DFT results

| Crystal | Space group | Case | Theory | Result |
|---|---|---|---|---|
| MoReS4 | P-6m2 | - | DFT-LDA | mean atomic volume 16.6 A^3/atom |
| Hf1 S1 Se1 | P2/m | - | LDA (VWN) | calculated direct gap Eg,dir 0.518 eV |
| As1 C1 Nb1 W1 | Pmma | - | DFT (PBEsol) | DOS within ~0.2 eV of EF 0.544 states/eV per atom |
| Al2PAs | R3m | -1.2% biaxial strain in the (11-20) plane | GFN1-xTB (tight binding) | mean atomic volume 21.1 A^3/atom |